crystal	space group	system	method	remark	result
Y₃Sc₂In₃N₈	C2/m, #12	neutral In vacancy defect (site 1 of 2), 32-atom cell	r2SCAN meta-GGA	-	total spin moment m_s of the cell 2.937 μB; largest local spin magnetic moment μ_spin 0.443 μB
Na₂FeBr₄	Cmmm, #65	substitutional Cl impurity at the Br site (4-fold site), 1 in 16	SCAN+rVV10	-	total spin moment m_s of the cell 16 μB; largest local spin magnetic moment μ_spin 3.604 μB
BaRhO₆I	P312, #149	neutral native Rh interstitial, 27-atom cell	DFT (PBEsol)	-	total spin moment m_s of the cell 1 μB; largest local spin magnetic moment μ_spin 0.306 μB
In6AlP5Sb2	P1	Ge substituting for Sb (site 1 of 2), 1 in 4	DFT (PBEsol)	doubtful	total spin moment m_s of the cell 0.222 μB; largest local spin magnetic moment μ_spin 0.051 μB
Mg7ReC12	Cm	far pair	DFT (PBEsol)	doubtful	total spin moment m_s of the cell 0.432 μB; largest local spin magnetic moment μ_spin 0.104 μB; defect–defect interaction energy (negative if attractive) -2.128 eV
yttrium orthovanadate	C2/c, #15	substitutional Na impurity at the Y site, 1 in 4	DFT (PBEsol)	doubtful: it relaxed to a cell whose proportions differ from the given one's by over 8%	total spin moment m_s of the cell 2 μB; largest local spin magnetic moment μ_spin 0.188 μB
LiUN₂	I4₁/amd, #141	substitutional Y impurity at the U site, 25% Y	HISS	-	total spin moment m_s of the cell 1 μB; largest local spin magnetic moment μ_spin 0.876 μB
Sr₃ScCrO₆	R3̄c, #167	substitutional N impurity at the O site, 1 in 24	DFT (PBEsol)	not the ground state	total spin moment m_s of the cell 11 μB; largest local spin magnetic moment μ_spin 2.357 μB
orthorhombic cadmium stannate	-	substitutional P impurity at the O site (5-fold site), 1 in 16	DFT (PBEsol)	doubtful	total spin moment m_s of the cell 0.500 μB; largest local spin magnetic moment μ_spin 0.150 μB
chalcopyrite AgAlS2	I-42d	neutral Al vacancy, 40-atom cell	DFT (PBEsol)	doubtful	total spin moment m_s of the cell 0.493 μB; largest local spin magnetic moment μ_spin 0.036 μB
YMnCo₄	F4̄3m, #216	neutral Co vacancy defect, 24-atom cell	r2SCAN meta-GGA	doubtful	total spin moment m_s of the cell 38.3 μB
Sc₂InAl₅N₈	Pm, #6	neutral Al vacancy defect (site 2 of 5), 32-atom cell	BLYP	-	total spin moment m_s of the cell 3 μB; largest local spin magnetic moment μ_spin 0.741 μB
Ba₂CN₂Br₂	C2/m, #12	substitutional S impurity at the Br site, 1 in 8	DFT (PBEsol)	-	total spin moment m_s of the cell 1 μB; largest local spin magnetic moment μ_spin 0.458 μB
CaMgTi2O6	R3	neutral Ca vacancy, 40-atom cell	SCAN	-	total spin moment m_s of the cell 2 μB; largest local spin magnetic moment μ_spin 0.494 μB
Fe3O4	I41/amd	Sn substituting for Fe (4-fold site), 1 in 12	HSE06 hybrid DFT	-	total spin moment m_s of the cell 50 μB; largest local spin magnetic moment μ_spin 4.020 μB
ZnInNO	Pca21	neutral In vacancy, 32-atom cell	r²SCAN+D3(BJ)	-	total spin moment m_s of the cell 3 μB; largest local spin magnetic moment μ_spin 0.704 μB
Sr3V2O8	R-3m	Ni substituting for V, 1 in 4	r2SCAN meta-GGA	doubtful	total spin moment m_s of the cell 5 μB; largest local spin magnetic moment μ_spin 2.182 μB
MgZrTiO5	Cmc21	Sc substituting for Ti, 1 in 6	WC	-	total spin moment m_s of the cell 1 μB; largest local spin magnetic moment μ_spin 0.408 μB
TaCo2	Fd-3m	Re substituting for Co, 1 in 16	SOGGA	doubtful	total spin moment m_s of the cell 3.767 μB
rhombohedral bismuth ferrite	R3c, #161	substitutional Ta impurity at the Fe site, 1 in 6	r2SCAN meta-GGA	doubtful: the moment doesn't fit the electron count, so bands are partly filled on this k-mesh	total spin moment m_s of the cell 3.427 μB; largest local spin magnetic moment μ_spin 3.863 μB
Mg2Zn6S7Se	P3m1	In substituting for Zn (site 3 of 6), 1 in 18	r2SCAN meta-GGA	doubtful: the moment doesn't fit the electron count, so bands are partly filled on this k-mesh	total spin moment m_s of the cell 0.875 μB; largest local spin magnetic moment μ_spin 0.209 μB
Cu₂InBS₄	I4̄, #82	substitutional P impurity at the S site, 1 in 20	BEEF-vdW	-	total spin moment m_s of the cell 0.938 μB; largest local spin magnetic moment μ_spin 0.143 μB
orthorhombic MgGeN2	Pna21	Co substituting for Ge, 1 in 8	DFT (PBEsol)	-	total spin moment m_s of the cell 3 μB; largest local spin magnetic moment μ_spin 1.840 μB
Sc₃InAl₄N₈	Pm, #6	substitutional O impurity at the N site (site 3 of 8), 4.17% O	DFT-LDA	doubtful	total spin moment m_s of the cell 0.317 μB; largest local spin magnetic moment μ_spin 0.158 μB